First-principles data

When MgSb5 (C2/m) is calculated with r²SCAN+rVV10, the formation enthalpy is -0.01 eV per atom.
When trigonal V6Mo13N20 (P-31m, trigonal) is calculated with r²SCAN, the density is 7.89 g/cm3, the ΔE vs. competing phases is 106 meV/atom, the cohesive energy is 5.75 eV per atom and the density of states at the Fermi level is 0.30 per eV per atom.
When rhombohedral CrNb6O7 (R-3, rhombohedral) is calculated with r²SCAN, the volume is 12.2 A^3/atom.
We ran r²SCAN+D4 on rhombohedral Sb2As2Te3(10-17) (R-3m, rhombohedral) and found that its surface energy γ is 0.28 J/m2.
When Ta8MnB18 (R-3m) (double counting: fixed, bands: r2scan, kelvin: 600) is calculated with r²SCAN+DMFT at 600 K with a fixed double counting, paramagnetic, the DMFT bandgap Eg in the PM phase is 0.0 eV, the DMFT persistent local moment is 2.21 μ_B and the instantaneous local moment (DFT+DMFT) is 2.79 μ_B.
When orthorhombic ZnGa2S4 (Imma, orthorhombic) is calculated with r²SCAN, the formation enthalpy is -0.61 eV per atom.
We ran r²SCAN+rVV10 on rhombohedral Y6O6Te2ClF (R3m, rhombohedral) and found that its bulk elastic modulus is 73 GPa.
We ran r²SCAN+U on monoclinic YCoMnO5 (P2_1/c, monoclinic) and found that its maximum magnetic moment on an individual atom is 2.54 μ_B, its net magnetization is 0.00 T and its energy change from FM to the most stable non-FM ordering is -21 meV per magnetic atom.
When tetragonal In2IrO6 (P4_2/mnm, tetragonal) is calculated with r²SCAN, the volume is 12.3 A^3/atom.
When Nb2Te5 (P2/m) is calculated with r²SCAN+rVV10, the magnetic moment per atom is 0.00 μB/atom.
When monoclinic BaCr2Te4 (C2/m, monoclinic) is calculated with r²SCAN (remark: the magnetic order is undecided), the magnetic moment per atom is 0.86 μB/atom.
When Fe2P-type Mn2P (P-62m) is calculated with r²SCAN, the bulk elastic modulus is 112 GPa.